Calculated properties

As measured, unstrained SiC (α, wurtzite, P63mc) has an electron mass of 0.6 m_e. DFT (PBEsol) predicts that 27R-SiC (-0.8% [1-100] uniaxial strain) has a conduction-band effective mass of 0.39 m_0.
DFT (PBEsol) gives Hf3ZrS8 (I-42m, #121) a conduction-band effective mass of 0.22 m_0.
SCAN gives B2NP (R3m, #160) a conduction-band effective mass of 0.40 m_0.
DFT (PBEsol) predicts that K2NiF4-type Sr2HfO4 (remark: doubtful) has a conduction-band effective mass of 0.49 m_0.
PBE+D3(BJ) gives In6Ga2Se5S3 (Pm, #6) a conduction-band effective mass of 0.11 m_0.
DFT (r2SCAN) predicts that HfSiO4 (Fmmm, #69) (-1.6% [010] uniaxial strain) has a conduction-band effective mass of 0.75 m_0.
GLLB-SC gives NaLiNb2O6 (R3, #146) (-1.6% [0001] uniaxial strain) a conduction-band effective mass of 1.64 m_0.
DFT (PBE) predicts that MgZn7S8 (P3m1, #156) (+3% equibiaxial strain in (0001), other strain components zero) has a conduction-band effective mass of 0.17 m_0.
DFT (LDA) gives calcite-type ZnCO3 a conduction-band effective mass of 0.68 m_0.
DFT (PBE) gives Pb3CdSSe3 (R3m, #160) a conduction-band effective mass of 0.14 m_0.
DFT (PBE) gives KLaSn2O6 (Amm2, #38) a conduction-band effective mass of 0.19 m_0.
vdW-DF-cx gives Na2H3CO4F (P2_1/m, #11) (biaxial ε_∥ = +2%, (010) plane) a conduction-band effective mass of 0.60 m_0.
optB88-vdW predicts that ilmenite MgSnO3 has a conduction-band effective mass of 0.30 m_0.
PBE+D3(BJ)-ATM gives rutile GeO2 (biaxial ε_∥ = +0.5%, (001) plane) a conduction-band effective mass of 0.22 m_0.
LDA+SOC gives H2S (P4_2nm, #102) a conduction-band effective mass of 0.35 m_0.
vdW-DF-cx predicts that HfSiC2 (P6_3mc, #186) has a conduction-band effective mass of 0.34 m_0.
DFT (LDA) gives Cs2LiSbI6 (Fm-3m, #225) a conduction-band effective mass of 0.32 m_0.
r²SCAN+D3(BJ) gives SiH (P-3m1) a conduction-band effective mass of 0.31 m_0.
rev-vdW-DF2 predicts that Na2MoO4 (Fd-3m, #227) (+1% axial strain along [001] at fixed cross-section) (remark: doubtful) has a conduction-band effective mass of 4.45 m_0.
DFT (LDA) predicts that BaSrZr2O6 (P4/mmm) (-4.5% biaxial strain in the (001) plane, other dimensions held) has a conduction-band effective mass of 0.44 m_0.
PBE+SOC predicts that Ga3AlO6 (Cm, #8) has a conduction-band effective mass of 0.26 m_0.
DFT (PBEsol) gives Zr3Ge3N8 (C2, #5) a conduction-band effective mass of 0.60 m_0.
PW91 gives LaCuOS (P4/nmm, #129) (+1.5% equibiaxial strain in (110), other strain components zero) (remark: doubtful) a conduction-band effective mass of 0.74 m_0.
When Si3N4 (amorphous) is measured, the electron mass is 0.5 m_e (film, approximate value). DFT (r2SCAN) gives beta-Si3N4 (P6_3/m, #176) (+1.2% [1-100] uniaxial strain) a conduction-band effective mass of 0.50 m_0.
optB88-vdW predicts that In4GaYN6 (Cm, #8) has a conduction-band effective mass of 0.10 m_0.
vdW-DF gives SnSi3O8 (P2/m, #10) (-0.75% [001] uniaxial strain) a conduction-band effective mass of 0.47 m_0.
DFT (PBEsol) predicts that Hf2ZrO6 (I4/mmm, #139) (under an applied pressure of 8 GPa) has a conduction-band effective mass of 0.85 m_0.
DFT (PBE) predicts that AlSc3O6 (R3, #146) (remark: doubtful) has a conduction-band effective mass of 2.67 m_0.
LAK gives MnZn4Se5 (R3m) a conduction-band effective mass of 0.15 m_0.
LAK gives Ba2ZrSnO6 (P4/mmm) (+3.6% biaxial strain in the (110) plane, other dimensions held) a conduction-band effective mass of 0.39 m_0.
DFT (r2SCAN) predicts that GeSi3O8 (C2, #5) (+0.8% [010] uniaxial strain) has a conduction-band effective mass of 0.58 m_0.
PBE+D3(BJ) predicts that SnSeS (P1, #1) (remark: doubtful) has a conduction-band effective mass of 0.32 m_0.